{"formula": "KAu2", "sg": "I4/mmm", "xc": "PBE", "total magnetic moment per atom [μB/atom]": 0.0}
{"formula": "Sr2HfO4", "sg": "Pbam", "xc": "r2SCAN", "average volume per atom [A^3/atom]": 15}
{"formula": "Hf6C", "sg": "P-31m", "xc": "r2SCAN", "volumetric mass density [g/cm^3]": 12.74, "formation energy ΔE_cp relative to the most competing phases [meV per atom]": 42, "E_coh per atom [eV atom⁻¹]": 6.82, "DOS(E_F) [per eV per atom]": 0.53}
{"formula": "LiMn2CuP2", "sg": "P-4m2", "xc": "r2SCAN", "max. atomic moment [μ_B]": 3.75, "saturation magnetisation μ_0M_s [T]": 0.00, "energy gain of the FM state over the most stable alternative spin configuration [meV per magnetic atom]": -469.9}
{"formula": "PtS2", "sg": "Fd-3m", "xc": "mBJ", "calculated Tran–Blaha modified Becke–Johnson (TB-mBJ) electronic band gap [eV]": 1.88, "observed": "PtS2 (P-3m1): band gap = 0.95 eV (layer-type structure)"}
{"formula": "CdGeN2", "sg": "I-42d", "xc": "an optimally tuned hybrid (PBE-based, with a spin-orbit correction)", "calculated E_g^dir − E_g (optimally tuned hybrid) [eV]": 0.00}
{"formula": "SrVF6", "sg": "Fm-3m", "xc": "r²SCAN+U", "calculated electronic band gap [eV]": 1.4}
{"formula": "Na6Ni5Mn6O21(O2)", "sg": "P1", "xc": "r²SCAN+U", "total magnetic moment per atom [μB/atom]": 0.1}
{"formula": "Hf3AlN", "sg": "Pm-3m", "xc": "PBE", "calculated electronic band gap [eV]": 0.0}
{"formula": "Na3SbSe3", "sg": "P213", "xc": "r²SCAN+rVV10", "average volume per atom [A^3/atom]": 25}
{"formula": "YFe2Co3", "sg": "Cmmm", "xc": "r2SCAN", "formation enthalpy [eV atom⁻¹]": -0.1}
{"formula": "ordered P2Se2.5S0.5", "sg": "Cm", "xc": "vdW-DF3-opt2", "formation enthalpy [eV atom⁻¹]": 0.0}
{"formula": "Cs2ZrF6", "sg": "R-3m", "xc": "HSE06", "calculated minimum direct band gap [eV]": 9.24}
{"formula": "Ge2SeS", "sg": "Pmc21", "xc": "r²SCAN+rVV10", "volumetric mass density [g/cm^3]": 4.79, "formation energy ΔE_cp relative to the most competing phases [meV per atom]": 31, "E_coh per atom [eV atom⁻¹]": 3.72}
{"formula": "TiRuP", "sg": "Pnma", "xc": "r2SCAN", "K_0 [GPa]": 232}
{"formula": "AcMnSi", "sg": "P4/nmm", "xc": "r2SCAN", "max. atomic moment [μ_B]": 3.67, "saturation magnetisation μ_0M_s [T]": 0.00, "absolute DOS spin polarization at E_F [%]": 0.0, "energy gain of the FM state over the most stable alternative spin configuration [meV per magnetic atom]": -171}